Computed values

gaseous Mg(OH)(acac), name: (acetylacetonato)(hydroxo)magnesium
functional: r2SCAN-D4//ωB97X-D3(BJ)
remark: not checked against measurements
vertical ionization potential: 8.47 eV
adiabatic ionisation potential (AIP): 8.35 eV
adiabatic electron affinity EA_ad: 0.38 eV
anion vertical detachment energy: 0.63 eV

gaseous Pt(OH)(hfac), name: (hexafluoroacetylacetonato)(hydroxo)platinum
functional: ωB97M-V//ωB97X-D3(BJ)
remark: not checked against measurements
vertical ionization potential: 9.27 eV
adiabatic ionisation potential (AIP): 8.82 eV
vertical electron affinity EA_v: 1.93 eV
adiabatic electron affinity EA_ad: 2.60 eV

gaseous MnEt(CO)5, name: pentacarbonyl(ethyl)manganese
functional: PBE0-D3(BJ)//ωB97X-D3(BJ)
remark: not checked against measurements; the double hybrid and the other functionals disagree
vertical ionization potential: 8.53 eV
adiabatic ionisation potential (AIP): 8.00 eV

gaseous TaCl4(hfac), name: tetrachloro(hexafluoroacetylacetonato)tantalum
functional: B2GP-PLYP-D3(BJ)//ωB97X-D3(BJ)
remark: not checked against measurements
vertical ionization potential: 10.53 eV
adiabatic ionisation potential (AIP): 9.94 eV
vertical electron affinity EA_v: 2.79 eV
adiabatic electron affinity EA_ad: 3.29 eV
anion vertical detachment energy: 3.88 eV

gaseous LaCp2(SiH3), name: bis(cyclopentadienyl)(silyl)lanthanum
functional: B2GP-PLYP-D3(BJ)//ωB97X-D3(BJ)
remark: not checked against measurements
vertical ionization potential: 7.23 eV
adiabatic ionisation energy to the rearranged cation: 6.66 eV
vertical electron affinity EA_v: 0.60 eV
adiabatic electron affinity EA_ad: 0.75 eV
anion vertical detachment energy: 0.73 eV

gaseous Ti(OMe)4(NHMe2), name: (dimethylamine)tetramethoxotitanium
functional: B2GP-PLYP-D3(BJ)//ωB97X-D3(BJ)
remark: not checked against measurements
vertical ionization potential: 9.27 eV
adiabatic electron affinity EA_ad: 0.16 eV
anion vertical detachment energy: 0.78 eV

gaseous SiF3(iPr-amd), name: (N,N'-diisopropylacetamidinato)trifluorosilane
functional: B2GP-PLYP-D3(BJ)//ωB97X-D3(BJ)
remark: not checked against measurements
vertical ionization potential: 8.61 eV
adiabatic ionisation potential (AIP): 8.26 eV

gaseous GeCl2(NHMe2), name: dichloro(dimethylamine)germanium
functional: CCSD(T)//ωB97X-D3(BJ)
remark: not checked against measurements
vertical ionization potential: 9.06 eV
adiabatic ionisation potential (AIP): 8.36 eV
EA (adiabatic, anion made up of loosely associated fragments): 0.70 eV
vertical electron detachment energy of the weakly bound anionic fragment complex: 2.83 eV